At the HSE06 level, K2BaSnI6 [R3] (remark: doubtful) shows a harmonic average of the effective mass of holes over crystal directions of 1.450 m_e.